DFT results

formula & symmetry & functional & theoretical width of the largest electronic gap close to E$_F$ [eV] & theoretical energy gap between occupied and unoccupied states [eV] \\
\hline
Hg$_4$CdMg$_2$Te$_7$ & Cm, monoclinic & HSEsol & 0.599 & 0.599 \\